r2SCAN meta-GGA predicts that AgBS₂ in P2₁ has a CBM effective mass of 1.80 m_0.
r2SCAN meta-GGA predicts that RbCd2GaO4 in I-42m has a CBM effective mass of 0.22 m_0.
r2SCAN+U gives FeSe₂O₅ in Pbcn a CBM effective mass of 1.90 m_0.
r2SCAN+rVV10 predicts that AgInI₄ in I4̄ has a CBM effective mass of 0.50 m_0.